DFT results

YPtCuSn2 (No. 119) by DFT (r2SCAN) → spectral width of the hyperbolic regime 0.00 eV, ⟨ε2^inter⟩ (800–2500 nm) 20
LaCu4Al (No. 65) by DFT (r2SCAN) → spectral width of the hyperbolic regime 0.00 eV, ⟨ε2^inter⟩ (800–2500 nm) 48
MgCuIn2 (P4mm) by DFT (r2SCAN) → spectral width of the hyperbolic regime 0.00 eV, ⟨ε2^inter⟩ (800–2500 nm) 54
MgMn2C (No. 194) by DFT (r2SCAN) → spectral width of the hyperbolic regime 0.00 eV, ⟨ε2^inter⟩ (800–2500 nm) 35
Ag3Zn3In (No. 176) by DFT (r2SCAN) → spectral width of the hyperbolic regime 0.00 eV, ⟨ε2^inter⟩ (800–2500 nm) 41
YSc2HfRh4 (R-3m) by DFT (r2SCAN) → spectral width of the hyperbolic regime 0.00 eV, ⟨ε2^inter⟩ (800–2500 nm) 26
ZrFe2B2 (No. 139) by DFT (r2SCAN) → spectral width of the hyperbolic regime 0.00 eV, ⟨ε2^inter⟩ (800–2500 nm) 42
Y3Pd3Cu2 (No. 63) by DFT (r2SCAN) → spectral width of the hyperbolic regime 0.00 eV, ⟨ε2^inter⟩ (800–2500 nm) 38
Mg4Pt5Sb4 (R3m) by DFT (r2SCAN) → spectral width of the hyperbolic regime 0.00 eV, ⟨ε2^inter⟩ (800–2500 nm) 32
Mg8Rh2Ir (No. 12) by DFT (r2SCAN) → spectral width of the hyperbolic regime 0.00 eV, ⟨ε2^inter⟩ (800–2500 nm) 31
Mg5ZrAg6 (No. 71) by DFT (r2SCAN) → spectral width of the hyperbolic regime 0.00 eV, ⟨ε2^inter⟩ (800–2500 nm) 59
ordered Ba0.5Sr0.5Pt5 (No. 47) by DFT (r2SCAN) → spectral width of the hyperbolic regime 0.00 eV, ⟨ε2^inter⟩ (800–2500 nm) 49